Calculated properties

formula & functional & shortest C–Ru bond length between adsorbate and surface [Å] & shortest N–Ru bond length between adsorbate and surface [Å] & C-C bond length of the adsorbed species [Å] & longest C-N bond length in the adsorbate [Å] \\
\hline
CH$_{3}$NHCCH$_{2}$ on Ru(0001) & rev-vdW-DF2 & 2.05 & 2.18 & 1.42 & 1.47 \\